Simulation summary

| Crystal | Space group | Method | Remark | Formation enthalpy [eV per atom] |
|---|---|---|---|---|
| In2SnTe3S2 | P1 | HSE06 hybrid DFT | doubtful: it includes the strain energy of another functional's geometry | -0.32 |
| trigonal MgCdHg2S4 | P3m1, No. 156 | DFT (PBEsol) | - | -0.61 |